According to a collision-limit estimate on CCSD(T)//PBE0-D3(BJ), the gas-phase reaction Ir(allyl)(cod) → Ir(allyl) + cod (cod: 1,5-cyclooctadiene) (remark: not checked against measurements) has a log10 k∞ (s⁻¹), upper bound, 200 °C of -21.4, a log10 k∞ (s⁻¹), upper bound, 300 °C of -14.2 and a log10 k∞ (s⁻¹), upper bound, 400 °C of -9.2.

At the a collision-limit estimate on PBE0-D3(BJ) level, the gas-phase reaction GeMe3(O2CH) → GeMe3 + O2CH (remark: not checked against measurements) shows a log10 k∞ (s⁻¹), upper bound, 200 °C of -27.1, a log10 k∞ (s⁻¹), upper bound, 300 °C of -19.0 and a log10 k∞ (s⁻¹), upper bound, 400 °C of -13.4.

According to a collision-limit estimate on r2SCAN-D4//PBE0-D3(BJ), the gas-phase reaction Ca(iPr-fmd)2 → Ca(iPr-fmd) + iPr-fmd (iPr-fmd: N,N'-diisopropylformamidinato) (remark: not checked against measurements) has a log10 k∞ (s⁻¹), upper bound, 200 °C of -26.0, a log10 k∞ (s⁻¹), upper bound, 300 °C of -17.8 and a log10 k∞ (s⁻¹), upper bound, 400 °C of -12.0.

At the a collision-limit estimate on r2SCAN-D4//PBE0-D3(BJ) level, the gas-phase reaction SiCl3(OMe) → SiCl2(OMe) + Cl (remark: not checked against measurements) shows a log10 k∞ (s⁻¹), upper bound, 200 °C of -32.7, a log10 k∞ (s⁻¹), upper bound, 300 °C of -23.9 and a log10 k∞ (s⁻¹), upper bound, 400 °C of -17.8.

According to a collision-limit estimate on ωB97M(2)//PBE0-D3(BJ), the gas-phase reaction SiBr(NMe2)3 → SiBr(NMe2)2 + NMe2 (remark: not checked against measurements) has a log10 k∞ (s⁻¹), upper bound, 200 °C of -25.5, a log10 k∞ (s⁻¹), upper bound, 300 °C of -17.6 and a log10 k∞ (s⁻¹), upper bound, 400 °C of -12.0.

According to a collision-limit estimate on PBE0-D3(BJ), the gas-phase reaction ZrFCl3 → ZrCl3 + F (remark: not checked against measurements) has a log10 k∞ (s⁻¹), upper bound, 200 °C of -51.4, a log10 k∞ (s⁻¹), upper bound, 300 °C of -39.5 and a log10 k∞ (s⁻¹), upper bound, 400 °C of -31.1.

At the a collision-limit estimate on CCSD(T)//PBE0-D3(BJ) level, the gas-phase reaction MoCl3(OH)2 → MoCl2(OH)2 + Cl (remark: not checked against measurements) shows a log10 k∞ (s⁻¹), upper bound, 200 °C of -8.9, a log10 k∞ (s⁻¹), upper bound, 300 °C of -4.4 and a log10 k∞ (s⁻¹), upper bound, 400 °C of -1.2.

At the a collision-limit estimate on r2SCAN-D4//PBE0-D3(BJ) level, the gas-phase reaction SnCl3(OSiH3) → SnCl2(OSiH3) + Cl (remark: not checked against measurements) shows a log10 k∞ (s⁻¹), upper bound, 200 °C of -20.7, a log10 k∞ (s⁻¹), upper bound, 300 °C of -14.1 and a log10 k∞ (s⁻¹), upper bound, 400 °C of -9.4.

At the a collision-limit estimate on ωB97M-V//PBE0-D3(BJ) level, the gas-phase reaction [CdCl2]2 → 2 CdCl2 (remark: not checked against measurements) shows a log10 k∞ (s⁻¹), upper bound, 200 °C of 6.0, a log10 k∞ (s⁻¹), upper bound, 300 °C of 7.8 and a log10 k∞ (s⁻¹), upper bound, 400 °C of 9.1.

At the a collision-limit estimate on r2SCAN-D4//PBE0-D3(BJ) level, the gas-phase reaction [Al(nPr)3]2 → 2 Al(nPr)3 (remark: not checked against measurements) shows a log10 k∞ (s⁻¹), upper bound, 200 °C of 9.5, a log10 k∞ (s⁻¹), upper bound, 300 °C of 11.2 and a log10 k∞ (s⁻¹), upper bound, 400 °C of 12.4.

According to a collision-limit estimate on PBE0-D3(BJ), the gas-phase reaction [Mg(CF3)2]2 → 2 Mg(CF3)2 (remark: not checked against measurements; a species has a lower, rearranged form) has a log10 k∞ (s⁻¹), upper bound, 200 °C of 0.0, a log10 k∞ (s⁻¹), upper bound, 300 °C of 3.3 and a log10 k∞ (s⁻¹), upper bound, 400 °C of 5.6.

At the a collision-limit estimate on CCSD(T)//PBE0-D3(BJ) level, the gas-phase reaction BiH2(SH) → BiH2 + SH (remark: not checked against measurements) shows a log10 k∞ (s⁻¹), upper bound, 200 °C of -7.4, a log10 k∞ (s⁻¹), upper bound, 300 °C of -3.2 and a log10 k∞ (s⁻¹), upper bound, 400 °C of -0.2.

According to a collision-limit estimate on ωB97M(2)//PBE0-D3(BJ), the gas-phase reaction AlMeCl2(thf) → AlMeCl2 + THF (thf: tetrahydrofuran) (remark: not checked against measurements) has a log10 k∞ (s⁻¹), upper bound, 200 °C of 4.2, a log10 k∞ (s⁻¹), upper bound, 300 °C of 6.7 and a log10 k∞ (s⁻¹), upper bound, 400 °C of 8.5.

According to a collision-limit estimate on ωB97M(2)//PBE0-D3(BJ), the gas-phase reaction AlMe2(NCO) → AlMe2 + NCO (remark: not checked against measurements) has a log10 k∞ (s⁻¹), upper bound, 200 °C of -40.7, a log10 k∞ (s⁻¹), upper bound, 300 °C of -30.4 and a log10 k∞ (s⁻¹), upper bound, 400 °C of -23.2.

At the a collision-limit estimate on r2SCAN-D4//PBE0-D3(BJ) level, the gas-phase reaction SiF3(OSiH3) → SiF2(OSiH3) + F (remark: not checked against measurements) shows a log10 k∞ (s⁻¹), upper bound, 200 °C of -55.9, a log10 k∞ (s⁻¹), upper bound, 300 °C of -43.1 and a log10 k∞ (s⁻¹), upper bound, 400 °C of -34.1.

At the a collision-limit estimate on ωB97M(2)//PBE0-D3(BJ) level, the gas-phase reaction ReF3 → ReF2 + F (remark: not checked against measurements) shows a log10 k∞ (s⁻¹), upper bound, 200 °C of -32.3, a log10 k∞ (s⁻¹), upper bound, 300 °C of -23.7 and a log10 k∞ (s⁻¹), upper bound, 400 °C of -17.7.